{"formula": "NiPd₅Se₈", "sg": "F4̄3m", "xc": "r2SCAN", "formation energy [eV per atom]": -0.32}
{"formula": "Nd2WO6", "sg": "P212121", "xc": "r2SCAN", "formation energy [eV per atom]": -3.22, "experimental value": "Nd2WO6 (C2/c): formation enthalpy -2831 kJ/mol"}